{"formula": "ordered Mg0.5Hg0.5S", "sg": "Cm, monoclinic", "xc": "DFT-PBEsol", "formation energy from the elements [eV per atom]": -0.81}
{"formula": "SrAlLaIn", "sg": "P4mm, tetragonal", "xc": "LAK", "formation energy from the elements [eV per atom]": -0.41}
{"formula": "MAX-phase Ta2GaC", "xc": "GAM", "formation energy from the elements [eV per atom]": -0.35}
{"formula": "Cr7Al2", "sg": "P-3m1", "xc": "PET-OMat-S (machine-learned potential)", "formation energy from the elements [eV per atom]": -0.03}
{"formula": "ordered CsSn0.5Ge0.5FBr2", "sg": "Pm, monoclinic", "xc": "PET-MAD-S 1.6+D3(BJ) (machine-learned potential)", "formation energy from the elements [eV per atom]": -1.88}
{"formula": "Cs2K2ZnAs2", "sg": "R-3m", "xc": "SOGGA", "formation energy from the elements [eV per atom]": -0.35}
{"formula": "ordered Ca4NBiTe0.5Se0.5", "sg": "Amm2, orthorhombic", "xc": "DFT-r2SCAN", "formation energy from the elements [eV per atom]": -1.42}
{"formula": "Ta2Nb2S7Se", "sg": "P3m1", "xc": "rVV10", "formation energy from the elements [eV per atom]": -1.09}
{"formula": "Cd2Sb2O7", "sg": "C2/m, monoclinic", "xc": "DFT-PBEsol", "formation energy from the elements [eV per atom]": -1.22}
{"formula": "SrCdOTe", "sg": "P63mc", "xc": "DFT-r2SCAN", "formation energy from the elements [eV per atom]": -1.69}
{"formula": "Mn2FeSn", "sg": "P4/mmm", "xc": "vdW-DF-cx", "formation energy from the elements [eV per atom]": 0.11}
{"formula": "WRu2Ni", "sg": "I4/mmm", "xc": "SevenNet-0 (machine-learned potential)", "formation energy from the elements [eV per atom]": -0.10}
{"formula": "Ba2Zn4Al2SiGe", "sg": "Amm2", "xc": "DFT (LDA)", "formation energy from the elements [eV per atom]": -0.34}
{"formula": "BaSrAl2Ga2O8", "sg": "P-3", "xc": "DFT (LDA)", "formation energy from the elements [eV per atom]": -3.00}
{"formula": "Fr2NbSeI5", "sg": "I4mm, tetragonal", "xc": "r2SCAN+D3(BJ)-ATM", "formation energy from the elements [eV per atom]": -1.34}
{"formula": "ZrTiGe", "sg": "I4/mmm, tetragonal", "xc": "DFT-r2SCAN", "formation energy from the elements [eV per atom]": -0.81}